{"compound": "AlMoO3(PO4)", "space_group": "P21/c", "method": "r2SCAN+rVV10", "V/N [Å³/atom]": 12.1}
{"compound": "Cs3RbCdCr3Br12", "space_group": "#148", "method": "r2SCAN+rVV10", "V/N [Å³/atom]": 30.3}
{"compound": "(1 1 1)-oriented cubic Rb2Te surface", "method": "r2SCAN+rVV10", "surface energy γ [J/m^2]": 0.18}
{"compound": "Lu3InO", "space_group": "#221", "method": "r²SCAN", "elastic shear modulus [GPa]": 47, "modulus of elasticity [GPa]": 121}
{"compound": "Ba2ZrMoO6", "space_group": "#123", "method": "r2SCAN+U", "largest atom-resolved magnetic moment [μ_B]": 1.12, "saturation magnetization [T]": 0.00, "min(E_non-FM) − EFM [meV per magnetic atom]": -25}
{"compound": "Si2BP", "space_group": "#122", "method": "HSE06", "computed band-gap energy [eV]": 0.95}
{"compound": "CuMoO4-III", "space_group": "P-1", "method": "r2SCAN+U", "elastic shear modulus [GPa]": 54, "modulus of elasticity [GPa]": 139}
{"compound": "Li2PtS3", "space_group": "#12", "method": "r2SCANh", "computed direct band gap [eV]": 2.31, "mass density [g/cm3]": 5.15}
{"compound": "Li4O(O2)", "space_group": "C2/m", "method": "r²SCAN", "mass density [g/cm3]": 2.15, "energy above the lowest-energy combination of other phases [meV atom⁻¹]": 62, "energy of cohesion [eV per atom]": 3.78}
{"compound": "Sr2HfS4", "space_group": "P21/c", "method": "r2SCAN+rVV10", "formation enthalpy [eV per atom]": -2.16}
{"compound": "ReSiO4", "space_group": "#12", "method": "HSE06", "formation enthalpy [eV per atom]": -2.05}
{"compound": "Fe21Ga7O40", "space_group": "#5", "method": "r2SCAN+U", "V/N [Å³/atom]": 10.8}
{"compound": "CrNb2N3", "space_group": "#189", "method": "r²SCAN", "largest atom-resolved magnetic moment [μ_B]": 1.71, "saturation magnetization [T]": 0.00, "absolute spin polarisation at the Fermi level [%]": 0.00, "min(E_non-FM) − EFM [meV per magnetic atom]": -57}
{"compound": "(3 1 2)-oriented VCoRuSi surface", "space_group": "#129", "method": "r²SCAN", "work function φ [eV]": 4.38}
{"compound": "Sm4EuNi3C", "space_group": "#59", "method": "r²SCAN", "mass density [g/cm3]": 7.34, "energy above the lowest-energy combination of other phases [meV atom⁻¹]": 58, "electronic DOS g(EF) [per eV per atom]": 0.73}
{"compound": "(1 1 2)-oriented Na4CdOF4 surface", "space_group": "#129", "method": "r²SCAN", "surface energy γ [J/m^2]": 0.54}